Calculated properties

Compound	Case	Functional	Remark	Log10 of the equilibrium fractional coverage by the intact molecule, ignoring reactions (250 °C)
a-SiO2 (4.1 OH/nm²)	isopropoxodimethylaluminium adsorbed on a full inhibitor layer of (dimethylamino)trimethylsilane (bound by SiMe3(NMe2) + H* → SiC3H9* + C2H7N; 2.8 per nm²), less one molecule per cell,, supercell area 1.45 nm², p_gas = 10 Pa	transition-state theory on rev-vdW-DF2//r²SCAN+rVV10	not checked against measurements; one patch of a glass that a learned potential made; the slab has a lower form; with estimated vibrations	-7.2
amorphous Si3N4 with 4.3 NH2 and 4.3 NH per nm²	H2 adsorbed on a full inhibitor layer of benzotriazole (bound by benzotriazole + NH2* → C6H4N3* + NH3; 3.4 per nm²), 1.16 nm² cell, gas at 10 Pa	transition-state theory on optB88-vdW//r²SCAN+rVV10	r2SCAN+rVV10 missed its lab check on layers' densities and losses; one patch of a glass that a learned potential made; the slab has a lower form	-6.7